First-principles data

Mg4CoNi3Si4 [Pm] by DFT (r2SCAN) → density ρ 4.41 g/cm³, ΔE vs. competing phases 6 meV per atom, cohesive energy 4.09 eV atom⁻¹, total DOS at the Fermi energy 0.30 per eV per atom